Calculated properties

r²SCAN run on beta-Si3N4, diffusion of interstitial C, path: the lowest for long-range travel along one line, charge -2 (remark: not checked against measurements) finished: migration barrier E_m = 1.65 eV, migration volume ΔV_m = ∂E_m/∂P = -1.8 Å³, ∂E_m/∂ε_biax in the (001) plane, tensile strain positive = 57 meV/%, minimum strain derivative of the migration barrier over orientations, uniaxial stress along [100] (tensile strain positive) = -171 meV/%, (∂E_m/∂ε)_max over orientations, uniaxial stress along [100], tension positive = 154 meV/%